Task: estimate the GAM result for Tl4As3Bi (P-43m).
Answer: lowest optical phonon at the zone centre (negative if imaginary) 21.90 cm⁻¹

Task: estimate the PET-OMAD-S (machine-learned potential) result for MgGaAl (Imma).
Answer: lowest optical phonon at the zone centre (negative if imaginary) 58.98 cm⁻¹

Q: What does PBEsol give for Sn6SiO8 (F-43m) (under an applied pressure of 7.5 GPa)?
A: The lowest optical phonon at the zone centre (negative if imaginary) is -84.07 cm⁻¹.

Task: estimate the PET-OMAD-S (machine-learned potential) result for MgBe2Zn2Se5 (R3m).
Answer: lowest optical phonon at the zone centre (negative if imaginary) 33.63 cm⁻¹, mean lattice thermal conductivity at 300 K 11.23 W/(m K), lattice thermal conductivity across the c axis at 300 K 13.81 W/(m K), lattice thermal conductivity along the c axis at 300 K 6.064 W/(m K) and mean lattice thermal conductivity at 300 K with a single isotope of each element 12.10 W/(m K)